First-principles data

HSE06-D3(BJ)//r2SCAN+rVV10 predicts that the reaction O-MoCl4* + Si2H6 → O-MoHCl3* + SiH2(SiH3)Cl (ligand swap with a co-reactant; following O-H* + MoCl5 → O-MoCl4* + HCl; the grafted Mo is bonded to one O of the surface) on low-cristobalite SiO2(101) with 4.9 single silanol groups per square nanometre (in-plane supercell area 1.63 nm²) (remark: not checked against measurements) has an adsorption energy before reaction (negative if bound) of -0.42 eV, a reaction energy (from the separated reactants to the separated products) of 0.01 eV, a reaction energy (from the separated reactants to the adsorbed products, before desorption) of -0.69 eV and a desorption energy of the gaseous product of 0.70 eV.
hybrid DFT (HSE06) predicts that monoclinic ZrO2 (P21/c) alloyed with Si and Ce at 6.25% and 6.25% of the metal sites, respectively (stress-free, Zr28Si2Ce2O64 SQS supercell, one configuration) (remark: not checked against measurements; the monoclinic phase is strongly distorted) has a mean optical permittivity of 4.46.
transition-state theory on rev-vdW-DF2//r2SCAN+rVV10 gives the reaction O-H* + AlMe3 → O-AlMe2* + CH4 (first ligand exchange) on hydroxylated m-HfO2(-111) with 2.3 terminal and 2.3 bridging OH groups per nm² (in-plane supercell area 1.31 nm²) (remark: r2SCAN+rVV10 missed its lab check on barriers) a log10 of the rate constant of crossing the barrier in s⁻¹ (from the adsorbed state, 100 °C) of 7.5, a log10 of the rate constant of crossing the barrier in s⁻¹ (from the adsorbed state, 200 °C) of 8.8, a log10 of the rate constant of crossing the barrier in s⁻¹ (from the adsorbed state, 300 °C) of 9.6 and a log10 of the rate constant of crossing the barrier in s⁻¹ (from the adsorbed state, 400 °C) of 10.1.
PBE0-D3(BJ)/SMD//B3LYP-D4 gives acidic Ge–O hydrolysis (cluster: Ge(OH)2F-OGe(OH)3, model for: GeO2, etchant: aq. H3O⁺) (3 additional explicit H₂O, etchant at 1 mol L⁻¹, associative reaction path) (remark: this method missed its lab check; in ωB97M-V/SMD it lies below a neighboring minimum, so is no barrier from that side; probably too high, as the hydronium must stay beside the bond) a Gibbs energy of the third transition state relative to the separated reactants (H transfer, 25 °C) of 33.5 kJ/mol.
DFT (r2SCAN) gives a substitutional nitrogen impurity (N_O) in amorphous In-Ga-Zn-O of composition In:Ga:Zn = 2:1:3 (first shell of the O site before the defect is introduced: Ga at 1.78 Å, Zn at 1.88 and 1.97 Å) (remark: a learned potential made the glass; not checked against measurements, and a related check on crystals missed; a single hole may be bound too weakly; one site in one model) an effective correlation energy U of 0.51 eV.
r2SCAN-D4/SMD//B3LYP-D4 gives Ge–Ge bond cleavage by water in the Ge cluster model Ge(GeH3)F2-GeH3 in the aqueous phase (extra explicit H2O: 3, medium: pure water, mechanism: direct with no adduct) (remark: this method missed its lab check; in ωB97M-V/SMD it lies below a neighboring minimum, so is no barrier from that side) a Gibbs energy of the second transition state relative to the separated reactants (H transfer, 25 °C) of 113.9 kJ/mol.
ωB97M-V//ωB97X-D3(BJ) predicts that the gas-phase dissociative ionization e⁻ + Ni(MeCp)(OH) → Ni(OH)⁺ + MeCp + 2 e⁻ (remark: not checked against measurements) has a thermochemical threshold energy at 0 K of 11.73 eV.
r2SCAN on r2SCAN+rVV10 geometries predicts that the reaction Si-O + HCl → Si-Cl + H-O of one molecule with one Si-O bond in porous organosilicate glass (SiCOH) with a CH3:Si ratio of 2:3 (Si27C18O45H54 model) (for one 1.63 Å Si–O bond selected for low transition-state energy, attacked Si coordinated by 3 O and 1 C, leaving O by 2 Si, Si–O–Si angle 144°) (remark: not checked against measurements; the glass is a bond-switching model) has an energy of the molecule beside the bond before it reacts (relative to the free gas and the empty glass) of -0.14 eV.
HSE06 on r2SCAN geometries predicts that a Ga atom (with a share of the trapped electrons; neighbours O at 1.94, 1.95 and 2.05 Å; nearest metal Zn at 2.42 Å; 4.25 Å from the defect) at interstitial H (charge -1; as a hydroxyl; nearest metals Zn at 2.6 Å, Zn at 2.6 Å, Zn at 2.6 Å, Zn at 2.7 Å and Zn at 2.7 Å) in gallium zinc oxide (amorphous, 2 Ga per 1 Zn) (remark: such values missed their lab check; a learned potential made the glass; metals trap two of the electrons, and in HSE06 such forms are almost never as stable as charge +1; includes a lasting rearrangement of the glass) has a quadrupole coupling C_Q of ⁷¹Ga of -28.2 MHz and a field-gradient asymmetry η of 0.40.
LAK on r2SCAN geometries gives an O atom (bonded to 2 In, 1 Ga and 1 Zn; 3.17 Å from the defect) at an O vacancy holding one H (charge -1; as H on metal; the missing O was bonded to 2 In and 1 Zn; nearest metals In at 2.0 Å, In at 2.1 Å, Zn at 2.4 Å, Ga at 2.8 Å and Ga at 2.9 Å) in InGaZnO4 in the amorphous phase (remark: such values missed their lab check; a learned potential made the glass; metals trap two of the electrons, and in HSE06 such forms are almost never as stable as charge +1) a quadrupole coupling C_Q of ¹⁷O of -2.64 MHz.
LAK on r2SCAN geometries gives an O atom (bonded to 1 Ga and 3 Zn; 3.28 Å from the defect) at an O vacancy (charge 0; the missing O was bonded to 4 Zn; nearest metals Zn at 1.6 Å, Zn at 1.7 Å, Zn at 1.8 Å, Zn at 1.9 Å and Zn at 2.7 Å) in amorphous InGaZnO_x (In/Ga/Zn molar ratio 1/3/6) (remark: such values missed their lab check; a learned potential made the glass) a quadrupole coupling C_Q of ¹⁷O of -2.40 MHz.
ωB97M-V//ωB97X-D3(BJ) predicts that the gas-phase dissociation PCl2(NHtBu)⁺ → PCl2⁺ + NHtBu (remark: not checked against measurements; the ion is at best metastable) has a dissociation energy at 0 K of 3.24 eV.
r2SCAN+rVV10 gives single Mo atom on freestanding pristine monolayer 1T-ZrS2 (at the top of the penetration barrier) a deformation energy of the sheet of 4.11 eV.
CCSD(T)//ωB97X-D3(BJ) predicts that the gas-phase dissociative ionization e⁻ + Cu(OH)2 → Cu(OH)⁺ + OH + 2 e⁻ (remark: not checked against measurements) has a thermochemical threshold energy at 0 K of 12.31 eV.
r2SCAN+rVV10 predicts that a wurtzite Al0.67Sc0.33N(0001) capacitor with B-terminated ZrB2(0001) electrodes under short-circuit boundary conditions (8 cation planes thick, ordered alloy with zigzag chains of the rarer cation, AlB2-type ZrB2 strained to fit the film, abrupt single-domain model, at the interface that the polarization points toward) (remark: not checked against measurements) has an areal density of contacts from the film's Al to the electrode's B of 7.2 per nm², a shortest length of contacts from the film's Al to the electrode's B of 2.28 Å, a mean length of contacts from the film's Al to the electrode's B of 2.28 Å, an areal density of contacts from the film's Sc to the electrode's B of 10.9 per nm², a shortest length of contacts from the film's Sc to the electrode's B of 2.45 Å and a mean length of contacts from the film's Sc to the electrode's B of 2.83 Å.
transition-state theory on optB88-vdW//r2SCAN+rVV10 (no better than guessing on published processes) predicts that the initial uptake of pentakis(dimethylamido)tantalum after the inhibitor acetic acid (100 Pa; a layer with a one-molecule gap in each cell wherever it stays) on bare Cu(111) versus amorphous SiO2 with 4.1 OH per nm² (precursor at 10 Pa) (remark: r2SCAN+rVV10 missed its lab check on sticking probabilities; first steps on ideal surfaces, not a film's selectivity; one patch of a glass that a learned potential made; the limits are for a further step that takes 1 s or no time; the slab has a lower form; this approach missed its lab check on selectivity; uptake on Cu(111) is rough; uptake on SiO2 is rough) has a lower limit of log10 of the uptake rate on Cu(111) over that on SiO2 (150 °C) of -15.0 and a upper limit of log10 of the uptake rate on Cu(111) over that on SiO2 (150 °C) of -11.2.
r2SCAN-D4//ωB97X-D3(BJ) predicts that the gas-phase dissociative electron attachment e⁻ + EtCpH → C7H9 (SMILES C[CH]C1=CC=CC1) + H⁻ (parent molecule: 1-ethylcyclopentadiene) (remark: not checked against measurements) has a thermochemical threshold energy at 0 K of 2.34 eV.
ωB97M-V//ωB97X-D3(BJ) gives gaseous BBr2(OMe2) (name: dibromo(dimethyl ether)boron) (remark: not checked against measurements) an adiabatic electron affinity (the anion is in loosely held pieces) of 1.20 eV.
PBE0-D3(BJ)//ωB97X-D3(BJ) gives the gas-phase dissociative ionization e⁻ + GeMe(OMe) → Ge(OMe)⁺ + CH3 + 2 e⁻ (remark: not checked against measurements) a thermochemical threshold energy at 0 K of 9.27 eV.
LAK on r2SCAN geometries gives an O atom (bonded to 2 In and 2 Zn; 3.70 Å from the defect) at an O vacancy (charge 0; the missing O was bonded to 1 In and 2 Ga; nearest metals Ga at 1.6 Å, Ga at 1.6 Å, In at 2.7 Å, Ga at 3.2 Å and Zn at 3.3 Å) in amorphous InGaZnO_x (In/Ga/Zn molar ratio 2/1/2) (remark: such values missed their lab check; a learned potential made the glass) a quadrupole coupling C_Q of ¹⁷O of -3.13 MHz.
r2SCAN ΔSCF on r2SCAN+rVV10 geometries predicts that a Cl atom (bonded to Ta) of intact adsorbed TaCl5 on clean (0001) surface of ruthenium (adsorption density 0.99 nm⁻²) (remark: not checked against measurements) has an initial-state part of the Cl 2p3/2 shift (relative to Cl bonded to Ta in gaseous TaCl5, 2.27 Å from its heavy neighbour, after adding the adsorbate-free surface's work function) of -1.47 eV.
rev-vdW-DF2 on r2SCAN+rVV10 geometries predicts that the reaction Si-CH3 + NH3 → Si-NH2 + CH4 of one molecule with one Si-CH3 bond in organosilicate glass (SiCOH) with one methyl group to each Si (modelled as Si22C22O33H66) (at one 1.84 Å bond picked as typical, with the attacked Si bonded to 3 O and 1 C, and the leaving C to 3 H and 1 Si at angles of 109°, 111° and 113° to the bond) (remark: barely checked against measurements; the glass is a bond-switching model; other bonds change too; probably about 0.2 eV too low, to judge by coupled cluster on molecules; includes the molecule's move from another atom, where it may react more easily) has an activation barrier (from the molecule's lowest state beside the bond) of 1.80 eV.
harmonic transition-state theory on r2SCAN+rVV10//rev-vdW-DF2 gives the decomposition of surface-bound N2H4 to surface-bound NH2NH and H on Ir(111) with 7.8 coadsorbed NH per nm² (slab cell with a surface area of 1.03 nm²) (remark: the same calculation in rev-vdW-DF2 missed its lab check on clean surfaces' barriers; the layer rearranges into a higher form than its reference, and a lower one may exist) a log10 of the forward rate constant in s⁻¹ (200 °C) of 4.5, a log10 of the forward rate constant in s⁻¹ (300 °C) of 5.9, a log10 of the forward rate constant in s⁻¹ (400 °C) of 7.0 and a log10 of the backward rate constant in s⁻¹ (300 °C, per site at unit coverages) of 4.3.
DD-r2SCAN predicts that the hydrogen-iron pair (H_i–Fe_i) in diamond cubic Si (total magnetic moment 2 μB for q = +1 and 3 μB for q = 0, metastable configuration at q = 0) (remark: one vibration describes it poorly; such values missed their lab check) has a Huang Rhys factor (charge +1, from the geometry of charge 0) of 11, an effective phonon energy (charge +1, along the +1/0 configuration coordinate) of 49 meV, an effective phonon energy (charge 0, along the +1/0 configuration coordinate) of 29 meV and an emission width at 0 K (hole capture at charge 0) of 0.16 eV.